## gaseous Fe(C6H6)(C4H6), name: (benzene)(butadiene)iron
binary-encounter-Bethe (BEB) theory on G0W0 levels//ωB97X-D3(BJ) results
remark: not checked against measurements
maximum total ionisation cross section by electron impact: 30.5 Å²
electron ionization (EI) cross-section peak energy: 76 eV

## gaseous SiMe(NEt2), name: (diethylamido)(methyl)silicon
binary-encounter-Bethe (BEB) theory on Hartree-Fock orbitals with an ωB97M-V threshold results
remark: this method missed its lab check
maximum total ionisation cross section by electron impact: 19.2 Å²

## gaseous PFBr2, name: dibromofluorophosphine
binary-encounter-Bethe (BEB) theory on G0W0 levels//ωB97X-D3(BJ) results
remark: this method missed its lab check
maximum total ionisation cross section by electron impact: 12.3 Å²

## gaseous Sc(NMe2)3, name: tris(dimethylamido)scandium
binary-encounter-Bethe (BEB) theory on G0W0 levels//ωB97X-D3(BJ) results
remark: not checked against measurements
maximum total ionisation cross section by electron impact: 31.1 Å²
electron ionization (EI) cross-section peak energy: 72 eV

## gaseous GeMe2(OMe), name: methoxodimethylgermanium
binary-encounter-Bethe (BEB) theory on G0W0 levels//ωB97X-D3(BJ) results
remark: this method missed its lab check
maximum total ionisation cross section by electron impact: 15.1 Å²

## gaseous S3, name: trisulfur
binary-encounter-Bethe (BEB) theory on G0W0 levels//ωB97X-D3(BJ) results
remark: this method missed its lab check
maximum total ionisation cross section by electron impact: 11.4 Å²

## gaseous SiCl2(NiPr2), name: dichloro(diisopropylamido)silicon
binary-encounter-Bethe (BEB) theory on G0W0 levels//ωB97X-D3(BJ) results
remark: this method missed its lab check
maximum total ionisation cross section by electron impact: 29.7 Å²

## gaseous SiH2(OMe2), name: (dimethyl ether)dihydridosilicon
binary-encounter-Bethe (BEB) theory on G0W0 levels//ωB97X-D3(BJ) results
remark: this method missed its lab check
maximum total ionisation cross section by electron impact: 12.8 Å²

## gaseous ZnMe(nBu), name: butyl(methyl)zinc
binary-encounter-Bethe (BEB) theory on Hartree-Fock orbitals with an ωB97M-V threshold results
remark: this method missed its lab check
maximum total ionisation cross section by electron impact: 16.7 Å²

## gaseous HfF4(py), name: tetrafluoro(pyridine)hafnium
binary-encounter-Bethe (BEB) theory on G0W0 levels//ωB97X-D3(BJ) results
remark: not checked against measurements
maximum total ionisation cross section by electron impact: 20.5 Å²
electron ionization (EI) cross-section peak energy: 92 eV

## gaseous PbCl3, name: lead trichloride
binary-encounter-Bethe (BEB) theory on Hartree-Fock orbitals with an ωB97M-V threshold results
remark: this method missed its lab check; too low, as an outer core shell is left out
maximum total ionisation cross section by electron impact: 12.7 Å²

## gaseous SnEt, name: ethyltin
binary-encounter-Bethe (BEB) theory on G0W0 levels//ωB97X-D3(BJ) results
remark: this method missed its lab check
maximum total ionisation cross section by electron impact: 11.5 Å²

## gaseous Bi(SiH3)2, name: bis(silyl)bismuth
binary-encounter-Bethe (BEB) theory on G0W0 levels//ωB97X-D3(BJ) results
remark: this method missed its lab check
maximum total ionisation cross section by electron impact: 15.4 Å²

## gaseous In(vinyl), name: vinylindium
binary-encounter-Bethe (BEB) theory on G0W0 levels//ωB97X-D3(BJ) results
remark: this method missed its lab check
maximum total ionisation cross section by electron impact: 10.3 Å²

## gaseous SiH3(NH2), name: aminosilane
binary-encounter-Bethe (BEB) theory on Hartree-Fock orbitals with an ωB97M-V threshold results
remark: this method missed its lab check
maximum total ionisation cross section by electron impact: 6.85 Å²

## gaseous RuBr3, name: ruthenium tribromide
binary-encounter-Bethe (BEB) theory on G0W0 levels//ωB97X-D3(BJ) results
remark: not checked against measurements
maximum total ionisation cross section by electron impact: 18.2 Å²
electron ionization (EI) cross-section peak energy: 64 eV